* cubic barium difluoride (Fm-3m, #225): HISS arithmetic mean of the Voigt and Reuss shear moduli 26.99 GPa, E$_{VRH}$ 70.56 GPa, elastic modulus C$_{11}$ 96.29 GPa, elastic modulus C$_{12}$ 43.29 GPa, elastic modulus C$_{44}$ 27.33 GPa, ν$_{VRH}$ 0.307 [experimental value: shear modulus = 25.5 GPa, Young's modulus = 65.6 GPa, C11 = 92 GPa (C1, single crystal, 300 K), C12 = 41.57 GPa (single crystal, 298 K), C44 = 25.3 GPa (293 K), Poisson's ratio = 0.303 (fluorite, single crystal, 295 K, Hill average of single-crystal constants, ultrasonic pulse)]
* Cd$_7$ZnS$_8$ (Amm2, #38), point defect Ga$_{\mathrm{Cd}}$ (site 2 of 5), on 1 of 14 sublattice sites: r2SCAN+SOC (remark: doubtful: it includes the strain energy of another functional's geometry) energy of substitution 1.02 eV
* RuTlF$_6$ (11-20) (R-3m, #166), d$_{slab}$ = 7.7 Å: HSE06 EA 6.53 eV
* BaIrGe (001) (P2$_1$3, #198), d$_{slab}$ = 6.7 Å: HSE06 (remark: doubtful) calculated band gap E$_g$ 0.22 eV
* HfCrFeAl (F-43m, #216), neutral point defect Al$_{\mathrm{Hf}}$, supercell size: 32 atoms: SCAN+rVV10 (remark: doubtful) net spin magnetisation per cell 23 Bohr magnetons, largest on-site spin moment 3.485 Bohr magnetons
* WMo$_4$Se$_{10}$ (Cm, #8): rVV10 mean atomic volume 21.3 A^3/atom
* TiSi2 (P3212): PBEsol+SOC density of electronic states g(E) within roughly 0.4 eV on either side of the Fermi level 0.418 states/eV per atom
* CsLiHgF$_6$ (P312, #149): r2SCAN calculated band gap E$_g$ 0.00 eV
* MgPb$_4$S$_2$Se$_3$ (R3m, #160): PBEsol B$_0$ 58 GPa
* Ti3Nb2Ru6Al (Pmm2), Ta substituting for Ti (next to 8 Ru), 1 in 6: SOGGA (remark: doubtful: the average over energy may be far from the value at the Fermi level itself, and can even change the other way) density of electronic states g(E) within roughly 0.4 eV on either side of the Fermi level 0.674 states/eV per atom
* zinc monoxide, point defect Be$_{\mathrm{Zn}}$, on 1 of 18 sublattice sites: optPBE-vdW energy of substitution -2.20 eV
* BeGeN$_2$ (Pna2$_1$, #33): r2SCAN+rVV10 mean atomic volume 9.1 A^3/atom
* K2RbCs3Sb2(11-20) (P3m1), 15.4 Å thin film: r2SCAN ionisation energy 2.37 eV
* Cu$_2$HgGeS$_3$Te (Cm, #8): r2SCAN a 8.055 Å, b 8.013 Å, c-axis lattice parameter 6.685 Å
* Sn2PtSe6 (P-31m): r2SCAN+rVV10 calculated largest spacing between adjacent energy levels near the Fermi level 1.071 eV, calculated gap between the highest occupied and lowest unoccupied levels 1.071 eV
* Zr$_6$PdIn (I4/mmm, #139): PET-OMat-S (machine-learned potential) (remark: without LO-TO splitting) top zone-centre optical mode 202 cm^-1
* Ba$_2$UCuO$_6$ (I4/m, #87), point defect H$_{\mathrm{O}}$ (4-fold site), on 1 of 18 sublattice sites: r2SCAN net spin magnetisation per cell 2 Bohr magnetons, largest on-site spin moment 0.584 Bohr magnetons
* LaY$_2$In (100) (I-4m2, #119), d$_{slab}$ = 7.1 Å: vdW-DF-cx density of electronic states g(E) within roughly 0.2 eV on either side of the Fermi level 1.634 states/eV per atom
* KBaCoH$_6$ (F-43m, #216), neutral point defect H$_{\mathrm{i}}$, supercell size: 36 atoms: r2SCAN+rVV10 calculated largest spacing between adjacent energy levels near the Fermi level 1.458 eV, calculated gap between the highest occupied and lowest unoccupied levels 0.051 eV
* copper metagermanate (010) (P2$_1$/c, #14), d$_{slab}$ = 10.1 Å: r2SCAN ionisation energy 6.95 eV
* K$_2$AuCoO$_4$ (010) (Amm2, #38), d$_{slab}$ = 11.1 Å: HSE06 ionisation energy 4.87 eV
* Ta2Co3Al3 (P-4m2), Ga substituting for Co (next to 4 Al, 4 Co and 4 Ta), 1 in 12: PBEsol (remark: doubtful) energy of substitution -0.64 eV
* hafnium(IV) oxide (100) (Pbcn, #60), d$_{slab}$ = 9.8 Å: HSE06 ionisation energy 8.44 eV
* La$_2$Co$_3$NiSi$_4$ (C222, #21), point defect Zn$_{\mathrm{Co}}$ (site 1 of 3), on 1 of 9 sublattice sites: HISS (remark: doubtful) net spin magnetisation per cell 14.46 Bohr magnetons